Pd2SnY2 (Cmmm, #65); r2SCAN meta-GGA; ρλ along the worst axis 25.9 ×10⁻¹⁶ Ω m²
ScSiZn11 (C2/m, #12); r2SCAN meta-GGA; ρλ along the worst axis 20.5 ×10⁻¹⁶ Ω m²